With r2SCAN meta-GGA, we obtain for copper cadmium oxide (Cu2CdO4) in I41/amd, tetragonal an electron effective mass of 1.25 mₑ.

Calculations on Rb2Zn2H4ClF in I4/mmm, tetragonal with rVV10 yield an elastic tensor component C44 of 22.31 GPa, a ν_VRH of 0.312, a polycrystalline longitudinal sound velocity of 4.223 km/s, a transverse acoustic velocity vT in polycrystalline form of 2.207 km/s and an elastic Debye temperature θD of 292.8 K.

With r2SCAN meta-GGA, we obtain for SrTiSi2O7 in Cmcm an a of 5.351 angstrom, a cell parameter along the b axis of 14.46 angstrom, a c lattice constant of 7.083 angstrom, a theoretical density of 3.680 g/cc, a ⟨dNN⟩ of 1.714 angstrom and a shortest bond length from O to its first coordination sphere of 1.589 angstrom.

Calculations on ordered Sn0.9Si0.1 in R3m, rhombohedral (under biaxial strain of +2% in the (0001) plane) with r2SCAN+SOC yield a calculated band-gap energy of 0.00 eV.